First-principles data

Within r2SCAN, BrCl3F4KRb3 (Amm2, #38) (remark: doubtful) is found to have a hole effective mass m_h* harmonically averaged over directions of 3.020 mₑ.
Within HSEsol, GaRuSr2 (R3m, #160) (under 3 GPa) (remark: without LO-TO splitting) is found to have a top zone-centre optical mode of 272 cm^-1.
Within PBEsol, AuF4Sc (P4/mmm, #123) is found to have a ΔE_f of -2.54 eV/atom.
SeTe2 (P6_3mc, #186) (under 1.5 GPa) was studied in LDA, where its computed min. direct gap equals 0.410 eV.